Computed values

[ωB97X-D3(BJ)] gaseous SiH2Et2⁺, doublet, cation of: diethylsilane: lowest Hirshfeld spin population on one ethyl ligand = 0.07, highest Hirshfeld spin population on one ethyl ligand = 0.69